Simulation summary

- Ti(CH2)(CH3)Cp2 adsorbed on Si-terminated C49-TiSi2(021) (axes a < c < b): optB88-vdW//rev-vdW-DF2 (remark: the same calculation in rev-vdW-DF2 missed its lab check) formation energy w.r.t. Ti(s) + CH4(g) + H2(g) 9.90 eV
- one F atom replacing one O atom in amorphous Ga-Zn oxide (Ga:Zn atomic ratio 2:1), O position with first-shell Ga at 1.89, 1.93, 1.96 Å in the undefected host, EF at the CB minimum, (1/2)F2 and (1/2)O2 as energy references: DD-PBE0 (remark: a learned potential made the glass; not checked against measurements; one site in one model) E_form, charge state +1 0.04 eV
- amorphous indium gallium zinc oxide (In:Ga:Zn = 2:1:1 in atomic ratio) with interstitial oxygen, at a site where it rests at charge 0 as a peroxide ion, with O bonded to Zn at 2.09 Å, Zn at 2.13 Å, In at 2.36 Å, and O bonded to Ga at 1.95 Å, Zn at 2.08 Å, In at 2.36 Å, Fermi level at the conduction band minimum, against ½O2: HSE (remark: a learned potential made the glass; not checked against measurements, and a related check on crystals missed; one site in one model) E_form, charge state 0 0.92 eV
- CCHO adsorbed on the Ru(10-15) surface: optB88-vdW//rev-vdW-DF2 (remark: the same calculation in rev-vdW-DF2 missed its lab check) E_f [CH4(g)/H2O(g)/H2(g) reference] 1.40 eV
- CHC adsorbed on the Rh(111) surface precovered with 7.9 × 10^14 O atoms/cm², slab area 1.01 × 10⁻¹⁴ cm² per cell: r2SCAN+rVV10//rev-vdW-DF2 (remark: the same calculation in rev-vdW-DF2 missed its lab check on clean surfaces; the layer rearranges into a higher form than its reference, and a lower one may exist; the search may have missed a lower arrangement of the layer; the slab's lower magnetic state isn't used) formation energy referenced to gas-phase CH4 and H2 3.91 eV, weakening of adsorption relative to the clean surface (positive if weaker) 1.34 eV
- CH2C(O)CHCCH adsorbed on Al/Ir-terminated IrAl(110): rev-vdW-DF2 (remark: this method missed its lab check) E_f [CH4(g)/H2O(g)/H2(g) reference] 5.07 eV
- interstitial O in a-InGaZnO4 at a reduced density of 5.53 g/cm³, at a site where it rests at charge 0 as a peroxide ion, with O bonded to Zn at 2.00 Å, Ga at 2.05 Å, In at 2.38 Å, and O bonded to Zn at 1.97 Å, Zn at 2.11 Å, Fermi level at the conduction band minimum, against ½O2: HISS (remark: a learned potential made the glass; not checked against measurements, and a related check on crystals missed; one site in one model; includes a lasting rearrangement of the glass) E_form, charge state -2 -1.96 eV
- Ir(cyclo[CCHCHCHCH]) adsorbed on Si-terminated IrSi(011) (axes b < a < c): RPBE//rev-vdW-DF2 (remark: the same calculation in rev-vdW-DF2 missed its lab check) formation energy w.r.t. Ir(s) + CH4(g) + H2(g) 6.91 eV
- CHCCHC adsorbed on the Ir(111) surface: rev-vdW-DF2 (remark: this method missed its lab check) formation energy referenced to gas-phase CH4 and H2 4.25 eV
- one added water molecule (whole or as two hydroxyls) in amorphous In-Ga oxide (In:Ga = 1:1), at a site beside a void where it rests at charge 0 as two hydroxyls, with O bonded to In at 2.16 Å, In at 2.31 Å, In at 2.50 Å, and O bonded to Ga at 1.95 Å, In at 2.35 Å, In at 2.38 Å, Fermi level at the conduction band minimum, against water vapour: HISS (remark: a learned potential made the glass; not checked against measurements, and a related check on crystals missed; without dispersion; one site in one model) E_form, charge state 0 -0.85 eV
- amorphous indium gallium zinc oxide (In:Ga:Zn = 1:3:2 in atomic ratio) with interstitial fluorine, site occupied as fluoride at defect charge -1, Zn cations 1.97, 2.03 and 2.15 Å from F, electron chemical potential at the CBM, ½F2 reference state: HSE (remark: a learned potential made the glass; not checked against measurements; one site in one model) E_form, charge state -1 -3.13 eV
- adsorbed CH2 on silicon-terminated MoSi2(10-11) (hexagonal polymorph): optB88-vdW//rev-vdW-DF2 (remark: the same calculation in rev-vdW-DF2 missed its lab check) formation energy referenced to gas-phase CH4 and H2 0.39 eV